Crystal & Symmetry & System & Functional & Remark & Electron affinity [eV] \\
\hline
ScAgP2Se6 & - & S substituting for Se in a sheet, 1 in 18 & GGA-PBEsol & - & 4.1 \\
Cs₂Rh₂NiS₄ & Fmmm & (110) face, 10.1 Å thick film & GGA-PBEsol & - & 3.6 \\
BaCa2P2 & P-3m1 & (10-11) surface, 7.2 Å film & HISS & - & 1.4 \\
GdSeO₃Cl & Pnma & (010) face, 3.5 Å thick film & r²SCAN & - & 3.2 \\
SnGe₄C & I-4m2 & (100) face, H-passivated thin film, t = 7.6 Å & HSE & doubtful & 3.8 \\
ordered Ga₀.₆Al₀.₄P & Imm2 & (100) face, 3.9 Å thick film & GGA-PBEsol & - & 3.8 \\
SbSeCl & R-3m & 2D slab, number of layers: 1 & DFT-LDA & doubtful & 5.6 \\
Cs₂FeF₆ & P-3m1 & (11-20) face, 12.2 Å thick film & HSE & - & 5.8 \\
InAl₂As₃ & Cc & (010) face, 18.5 Å thick film & AM05 & - & 3.9 \\
FrRb2Br3 & P-3m1 & (10-10) surface, 17.1 Å film & SG4 & - & 1.7 \\
ordered Ga₀.₂₅Al₀.₇₅P₀.₅As₀.₅ & P3m1 & (11-20) face, 3.9 Å thick film & DFT-LDA & - & 3.9 \\
Pb3CdS4 & Imm2 & (100) surface, 10.1 Å film & HSE & - & 3.9 \\
Ag2Al2SSe3 & C2 & (100) surface, 10.8 Å film & TASK & - & 3.6 \\
ordered HgSe₀.₅Te₀.₅ & I-42d & (110) face, 9.0 Å thick film & DFT-LDA & - & 4.8 \\
InGa₃Al₂N₆ & C2 & (100) face, 14.4 Å thick film & GGA-PBEsol & - & 4.3 \\
LaAgSeTe & R-3m & (11-20) face, 9.5 Å thick film & GGA-PBEsol & - & 3.0 \\